NbW₂ intermetallic (space group P3̄m1, No. 164) | SCAN | density of states within about 0.4 eV of the Fermi level: 0.464 states/eV per atom
SrGa₂H₂ (strontium gallium hydride) (space group P3̄m1, No. 164), neutral Vac_Sr, supercell of 40 atoms | r2SCAN meta-GGA | density of states within about 0.4 eV of the Fermi level: 0.131 states/eV per atom
α-molybdenum digermanide, Si_Ge (10-fold site), doped with 12.5% silicon | DFT (PBEsol) | density of states within about 0.4 eV of the Fermi level: 0.140 states/eV per atom
ordered WSe₀.₅Te₁.₅ (space group Pm, No. 6), Bi_Te (site 1 of 6), on 1 of 12 sublattice sites | rev-vdW-DF2 | density of states within about 0.4 eV of the Fermi level: 0.328 states/eV per atom
A15 Nb₃Ga, Al_Ga, doped with 12.5% aluminum | DFT (PBEsol) | density of states within about 0.4 eV of the Fermi level: 1.242 states/eV per atom
orthorhombic copper diselenide, Cd_Cu, on 1 of 8 sublattice sites | DFT (PBEsol) | density of states within about 0.4 eV of the Fermi level: 0.426 states/eV per atom
PtPdSi₂ (platinum palladium silicide) (space group P4mm, No. 99), Al_Si (next to 4 Pd and 2 Pt), on 1 of 16 sublattice sites | DFT (PBEsol) | density of states within about 0.4 eV of the Fermi level: 0.189 states/eV per atom
fluorite-type platinum dialuminide, neutral Vac_Pt, supercell of 24 atoms | r2SCAN meta-GGA | density of states within about 0.4 eV of the Fermi level: 0.368 states/eV per atom
TaMoS3Te (space group P3m1), N substituting for S (site 3 of 3), 1 in 12 | r²SCAN+D3(BJ) (remark: doubtful) | density of states within about 0.4 eV of the Fermi level: 0.366 states/eV per atom
W₃Mo₂C₂P₃ (space group P3m1, No. 156), Ta_Mo (site 2 of 2), doped with 25% tantalum | r2SCAN meta-GGA | density of states within about 0.4 eV of the Fermi level: 0.323 states/eV per atom
AgCuAl intermetallic (space group P3m1, No. 156) | DFT (PBEsol) | density of states within about 0.4 eV of the Fermi level: 0.314 states/eV per atom
HfTaSi₂ (hafnium tantalum silicide) (space group R3̄m, No. 166), neutral Siᵢ, supercell of 28 atoms | DFT (PBEsol) | density of states within about 0.4 eV of the Fermi level: 0.487 states/eV per atom